First-principles data

[PBEsol] YBiO4 (C2/c), (010) surface, 5.5 Å film: CBM depth below vacuum = 5.71 eV
[r2SCAN] KAlS2 (C2/c), (001) surface, thickness t = 5.1 Å (remark: doubtful: the cells may differ in a second way, such as a distortion that only some of them made, so their differences needn't come from the stated change): CBM depth below vacuum = 1.72 eV
[HSE06+D3] arsenic selenide (As2Se3) (P-3m1), 2D sheet, 2 ML: CBM depth below vacuum = 4.46 eV
[r2SCAN+D4] CaPS3 (R-3), sheet, 1 layer: CBM depth below vacuum = 3.89 eV